Calculated properties

HfMoAl (Amm2); DFT (r2SCAN); closest Mo–Mo contact distance 2.55 angstrom; closest Al–Al contact distance 2.58 angstrom; first-neighbor distance r(Mo–Al) 2.59 angstrom; first-neighbor distance r(Hf–Al) 3.04 angstrom